crystal & symmetry & method & remark & magnetization M [μB per atom] & experiment \\
\hline
Hf2TeO6 & P21/c & r²SCAN & - & 0.00 & - \\
AlHfTaO$_6$ & P-1, triclinic & GGA-PBE & - & 0.00 & - \\
Fr$_2$TaOF$_5$ & Cm, monoclinic & r2SCAN+rVV10 & - & 0.00 & - \\
La$_2$Co$_5$ & R-3m, rhombohedral & r²SCAN & - & 0.27 & - \\
RaTiO3 & P63mc & r²SCAN & - & 0.00 & - \\
Ni3V2O8 & R-3m & r2SCAN+rVV10 & - & 0.15 & - \\
Fe$_2$(OH)$_3$Cl & P-1, triclinic & r²SCAN & - & 0.00 & - \\
HgMoF$_3$ & Pm-3m, cubic & r2SCAN+U & - & 0.00 & - \\
MgNi2Sn & Fm-3m & GGA-PBE & - & 0.00 & - \\
Pb$_3$O$_4$ & P-1, triclinic & r2SCAN+rVV10 & - & 0.00 & - \\
Mg3Pd & Cmcm & r²SCAN & - & 0.00 & - \\
Co8PdS8 & Fm-3m & r²SCAN & the magnetic order is undecided & 0.00 & - \\
MgPb & R-3m, rhombohedral & r²SCAN & - & 0.00 & - \\
GeS$_2$Br$_6$F$_6$ & P-3, trigonal & r2SCAN+D4 & - & 0.00 & - \\
Ge$_2$SbTe$_2$ & R-3m, rhombohedral & r2SCAN+D4 & - & 0.00 & - \\
inverse spinel NiCo$_2$O$_4$ & Imma, orthorhombic & HSE & - & 0.29 & NiCo2O4 (spinel, Fd-3m): saturation moment per atom 0.214 μB (0 K) \\
MgIn$_2$Po$_4$ & Imma, orthorhombic & r2SCAN+rVV10 & - & 0.00 & - \\
YPtAl & Pnma, orthorhombic & r²SCAN & - & 0.00 & - \\
Cs$_2$AgBaCl$_6$ & Fm-3m, cubic & r²SCAN & - & 0.10 & - \\
SrGdAu$_2$Ge$_2$ & P-3m1, trigonal & r²SCAN & - & 0.00 & - \\
Sr$_3$NiRu$_2$O$_9$ & C2/c, monoclinic & r²SCAN & - & 0.00 & - \\
HgIn2S4 & P-42c & r²SCAN & - & 0.00 & - \\
K2CrO3 & Cmcm & r2SCAN+U & - & 0.00 & - \\
β-Ni$_3$Sb & Fm-3m, cubic & r²SCAN & - & 0.00 & - \\
Na$_7$LiGe$_2$O$_8$ & P1, triclinic & r²SCAN & - & 0.00 & - \\
Sr$_2$CdI$_6$ & P-31m, trigonal & r2SCAN+rVV10 & - & 0.00 & - \\
LuMg2Rh5Bi2 & R-3m & r²SCAN & - & 0.16 & - \\
Rb$_2$SrSbI & P4/nmm, tetragonal & optB86b-vdW & - & 0.00 & - \\
KCr$_2$F$_7$ & Imma, orthorhombic & r2SCAN+U & - & 0.00 & - \\
TlCdICl$_2$ & Pnma, orthorhombic & r²SCAN & - & 0.00 & - \\
Lu$_3$TaO$_4$N$_2$ & P2$_1$, monoclinic & HSE & - & 0.00 & - \\
Cs$_3$P$_7$ & Cm, monoclinic & r2SCAN+rVV10 & - & 0.00 & - \\